Computed values

ScVO4 (scandium orthovanadate) in P2/c, at 12 GPa / r2SCAN (remark: doubtful: two programs disagree under PBEsol) / low-frequency dielectric constant 22.0
CdScAsS in R3m / r2SCAN / low-frequency dielectric constant 11.2
Sr6S5Se in C2/m / r²SCAN+D3(BJ)-ATM / low-frequency dielectric constant 10.3
cubic perovskite strontium metasilicate / r2SCAN / low-frequency dielectric constant 20.5; vs measured: SrSiO3 (C2/c): static permittivity = 7 (approximate value)
BaPbF6 (barium hexafluoroplumbate(IV)) in R-3 / r2SCAN / low-frequency dielectric constant 9.6
LaPbSbO6 in P312, at 5 GPa / BLYP / low-frequency dielectric constant 15.5
Sc2Se2Te in Immm / PBEsol (remark: doubtful) / low-frequency dielectric constant 24.4
CaSiTeO6 in P-6c2 / PBEsol / low-frequency dielectric constant 9.4
SrHfF6 in Fm-3m, started as R-3 / PBEsol / low-frequency dielectric constant 5.3
MgCd2S3 in P-3m1 / r²SCAN+D3(BJ) / low-frequency dielectric constant 21.2
CsKScBiTe4 in P2/m / r²SCAN+D3(BJ) / low-frequency dielectric constant 19.8
Rb2Li2CaZnSe4 in C222, +1.12% shear strain between [010] and [001] / r2SCAN / low-frequency dielectric constant 9.9
Pb2Sb2O4BrCl in Amm2, -1.6% uniaxial strain along [001] / r2SCAN / low-frequency dielectric constant 27.1
Be4Si3CN8 in C2 / r2SCAN / low-frequency dielectric constant 8.6
Ba2LaTaO6 in C2/m, -2% biaxial strain in the (001) plane / r²SCAN+D3(BJ) / low-frequency dielectric constant 30.9; vs measured: unstrained Ba(La0.5Ta0.5)O3 (alloy): static permittivity = 37 (ceramic, microwave)
BeZn2S3 in Imm2, at 3 GPa / LDA / low-frequency dielectric constant 8.2
NaBrF2 in P63/mmc, -0.5% uniaxial strain along [0001] / PBEsol / low-frequency dielectric constant 6.4
Rb2ZnCl2Br2 in I4/mmm / PBEsol / low-frequency dielectric constant 15.8
MgZrIrIn in F-43m, -1.5% uniaxial strain along [110] / PBEsol (remark: doubtful) / low-frequency dielectric constant 36.5
MgLa2GeO6 in R-3, +3% uniaxial strain along [11-20] / r²SCAN+D3(BJ) / low-frequency dielectric constant 24.8
NaLuPo2 in R-3m, +2.4% uniaxial strain along [11-20], other dimensions held / PBEsol (remark: doubtful) / low-frequency dielectric constant 18.8
BaMgAsBr in P4/nmm, +2% biaxial strain in the (110) plane / LDA (remark: doubtful) / low-frequency dielectric constant 18.3
In2SnS5 in P1 / PBEsol / low-frequency dielectric constant 10.4
Cs2ZrBr3Cl3 in P1 / PBEsol / low-frequency dielectric constant 8.7
Ga2SeTe2 in Cc, -1% biaxial strain in the (010) plane / PBEsol (remark: doubtful) / low-frequency dielectric constant 13.8
K5AuCl4 in C2/m / PBEsol / low-frequency dielectric constant 5.6
BeCd3S2Se2 in R3m, +1% biaxial strain in the (10-10) plane / r2SCAN (remark: doubtful) / low-frequency dielectric constant 9.9
Ag2Al2Se2TeS in P1, at 6 GPa / r2SCAN / low-frequency dielectric constant 8.9
CuAgAl2Br8 in C2 / r²SCAN+D4 / low-frequency dielectric constant 4.8
Li2Ag2TiS4 in I-42m / r²SCAN+D3(BJ) / low-frequency dielectric constant 7.7
KN3 in R-3m / PBEsol / low-frequency dielectric constant 4.5; vs measured: KN3 (I4/mcm): static permittivity = 6.9
RbScO2 in P63/mmc, +2% uniaxial strain along [1-100], other dimensions held / r2SCAN / low-frequency dielectric constant 18.7